Calculated properties

Compound & Symmetry & Case & Method & Remark & Result \\
\hline
ordered W0.25Mo0.75SeTe & Pmm2 & - & LDA & - & computed width of the largest electronic gap close to EF 0.747 eV; computed energy gap between occupied and unoccupied states 0.747 eV \\
LaTi3O7 & P2_1/m & - & WC & doubtful: the average over energy may be far from the value at the Fermi level itself, and can even change the other way & DOS within ~0.4 eV of EF 0.290 states/eV per atom \\
cubic K2IrBr6 & - & - & HISS+SOC & - & computed bandgap 0.00 eV \\
Nb5W2 & I4/mmm & - & PET-OMat-S (machine-learned potential) & - & average volume per atom 17.6 Å³ per atom \\
Ni2AuAgSn4 & C2/m & (010) slab, slab thickness = 4.1 Å & BEEF-vdW & doubtful: it includes the strain energy of another functional's geometry & surface energy γ 0.67 J/m² \\
Sc3PdAl3Si2 & P31m & arsenic atom occupying a silicon lattice site, 1-in-6 replacement & HSE06 & doubtful: the average over energy may be far from the value at the Fermi level itself, and can even change the other way & DOS within ~0.4 eV of EF 0.341 states/eV per atom \\
ordered Cd0.2Hg0.8S0.5Se0.5 & Cm & - & r2SCAN & - & lattice constant a 30.47 Å; unit-cell edge length b 4.279 Å; c lattice constant 8.558 Å \\
Mg2CuAs2O8 & P-1 & neutral Cu-on-As antisite, 26-atom cell & PBEsol+DMFT & - & maximum long-time d-shell magnetic moment in the paramagnetic phase 0.423 μB; largest equal-time local magnetic moment of any d shell 1.001 μB \\
CaPd2Sn & P63/mmc & Zn substituting for Sn, 1 in 8 & PBEsol & - & ΔE_sub 0.66 eV \\
SrMgAg5 & I-4m2 & - & r2SCAN+SOC & doubtful: it includes the strain energy of another functional's geometry & ΔEf -0.20 eV atom⁻¹ \\
SrPd4In6 & I-42m & silver atom occupying a palladium lattice site, 1-in-12 replacement & optB88-vdW & doubtful: it includes the strain energy of another functional's geometry & ΔE_sub 0.96 eV \\
CaHgSn & P6_3mc & (10-10) slab, slab thickness = 16.6 Å & r2SCAN & - & surface energy γ 0.97 J/m² \\